compound; symmetry; case; method; heat of formation [eV atom⁻¹]; experimental value
trigonal HgAu₂SeS; P3₁; -; r2SCAN+rVV10; -0.10; -
monoclinic ScSiBO₅; C2/c; -; r²SCAN; -3.10; -
tetragonal NiBe₇C₂; I4/mmm; -; r²SCAN; -0.23; -
orthorhombic tin selenide (SnSe); Cmc2₁; -; r2SCAN+rVV10; -0.47; SnSe (Pnma): formation enthalpy -88.6 kJ/mol
orthorhombic IrSi₃P₃; Cmc2₁; -; r²SCAN; -0.50; -
triclinic Sn₂TaO₂F₅; P1̄; NSP calculation; r2SCAN+rVV10; -2.73; -
trigonal Y₂GeI₂; P3̄m1; -; r2SCAN+rVV10; -1.45; -
triclinic ordered Rb₀.₅Li₀.₅SbO₃; P1̄; -; r2SCAN+rVV10; -1.84; -